Computed values

[DFT (r2SCAN)] lithium aluminium chloride (LiAlCl4) in #14: energy of formation = -1.91 eV/atom